amorphous Al2O3 surface bearing 7.2 OH groups per nm², reaction O-H* + InCp → O-In* + CpH (InCp = (cyclopentadienyl)indium) at a full inhibitor layer of aniline (bound by aniline + OH* → C6H6N* + H2O; 4.5 per nm²), 1.11 nm² periodic slab, gas held at 10 Pa by transition-state theory on ωB97M-V//r2SCAN+rVV10 (remark: not checked against measurements; one patch of a glass that a learned potential made; the slab has a lower form; with estimated vibrations) => Arrhenius activation energy for reaction from the adsorbed state (250 °C) 1.80 eV, log10 of the rate constant from the adsorbed state in s⁻¹ at 250 °C -4.9, log k_b (base 10, backward reaction, s⁻¹) at 250 °C -1.3, log10 of the reaction probability at 250 °C -18.2
clean TiN(100), trimethylindium adsorbed on a full inhibitor layer of aniline (bound by aniline → C6H6N* + ½ H2; 4.5 per nm²), less one molecule per cell,, lateral cell area: 1.78 nm² by transition-state theory on optB88-vdW//r2SCAN+rVV10 (remark: not checked against measurements; with estimated vibrations) => molecular desorption activation energy from the local Arrhenius slope at 250 °C 1.03 eV, log10 of the molecular desorption rate constant in s⁻¹ at 150 °C 6.1, log10 of the molecular desorption rate constant in s⁻¹ at 250 °C 8.4, log10 of the molecular desorption rate constant in s⁻¹ at 350 °C 10.0